Simulation summary

formula, symmetry, system, method, remark, result, experiment
CdZnO2, P3m1, -, HSE03, -, computed minimum direct energy gap 1.221 eV, -
tetragonal Zr3NbO8 (zirconium niobium oxide), P4/mmm, at p = 4.5 GPa, WC, -, computed band gap 0.00 eV, -
trigonal FePtNi intermetallic, P3m1, -, revPBE, -, computed band gap 0.00 eV, -
monoclinic Sc7InN8 (scandium indium nitride), P2/m, at p = 3 GPa, DFT (PBE), -, computed band gap 0.38 eV, -
orthorhombic Fe7NiB4 (iron nickel boride), Amm2, at p = 10 GPa, DFT (PBE), -, magnetic moment per atom 1.04 μB/atom, -
monoclinic Ca2CoAs2O8, C2/m, -, DFT (r2SCAN), -, largest on-site spin moment 2.690 μ_B, -
trigonal Al3PAs2, P3m1, -, DFT-LDA, -, transverse wave speed c_T in a polycrystalline solid 3.653 km/s; Debye temperature from elastic constants 434.6 K, -
Li3P, Fm-3m, -, PW91, -, ν (Hill average) 0.176; polycrystalline longitudinal sound velocity 7.638 km/s; transverse wave speed c_T in a polycrystalline solid 4.788 km/s; Debye temperature from elastic constants 659.7 K, -
cubic BaSrRu2O6 (barium strontium ruthenium oxide), Fm-3m, -, BLYP, -, magnetic moment per atom 0.33 μB/atom, -
monoclinic Fe2Co3Ni intermetallic, Cm, -, RPBE, -, computed band gap 0.00 eV, -
trigonal Ta2Mo3CN4, P3m1, -, DFT (PBE), -, formation energy from the elements -0.58 eV per atom, -
triclinic CuPbF6 (copper lead fluoride), P-1, applied [001]–[100] shear of +1.5%, MACE-MPA-0+D3(BJ) (machine-learned potential), -, strain energy per atom 0.440 meV/atom; shear stress 0.660 GPa, -
hexagonal Y4As2S3, P-6m2, -, DFT (PBEsol), -, single-crystal elastic constant C44 29.22 GPa; ν (Hill average) 0.300; polycrystalline longitudinal sound velocity 4.986 km/s; transverse wave speed c_T in a polycrystalline solid 2.664 km/s; Debye temperature from elastic constants 304.9 K, -
AuInI4, C2/m, -, DFT-LDA, doubtful: the gap is so narrow that the bands may be crossed or inverted, computed minimum direct energy gap 0.267 eV, -
cubic KPdIn intermetallic, F-43m, at p = 1.5 GPa, MS2, -, density of states N(E) averaged over approximately E_F ± 0.2 eV 0.508 states/eV per atom; average electron speed at the Fermi level 5.452 10⁵ m/s, -
HfSSe, -, "atomically thin sheet, -1% in-plane biaxial strain", HSE06@PBE, -, ionization energy 6.02 eV, -
Si3Ge3N8, R3, "+4.5% uniaxial strain along [0001], other dimensions held", hybrid DFT (HSE06), -, computed minimum direct energy gap 3.934 eV, -
Nb3VC2, P3m1, -, hybrid DFT (HSE06), -, computed band gap 0.00 eV, -
tetragonal FeNiN (iron nickel nitride), P4/mmm, under biaxial strain of +1.5% in the (001) plane, DFT (PBE), -, magnetic moment per atom 0.82 μB/atom, -
GeSi2O6, C2, -, DFT (PBE), -, a-axis length 8.807 Å; b-axis length 5.005 Å; cell parameter along the c axis 5.575 Å; crystallographic density D_x 3.038 g/cm3; mean nearest-neighbour (NN) spacing 1.645 Å; β angle of the conventional unit cell 90.69 degrees, -
Ba2MgIrO6, Fm-3m, -, DFT (PBEsol), doubtful, density of states N(E) averaged over approximately E_F ± 0.2 eV 0.455 states/eV per atom; DOS spin polarization near E_F 18.44 %, -
CoAs, P63mc, -, WC, doubtful: it includes the strain energy of another functional's geometry, formation energy from the elements 0.08 eV per atom, "CoAs (Pnma): formation enthalpy -56.9 kJ/mol, or -0.295 eV/atom"
tetragonal Pb2ZrNbO6 (lead zirconium niobium oxide), P4/mmm, -, DFT (PBEsol), -, cell volume per atom 13.7 Å3/atom, -
Hf2ZrRuN4, Pmmm, -, DFT (r2SCAN), -, maximum first-shell bond length around zirconium 2.268 Å, -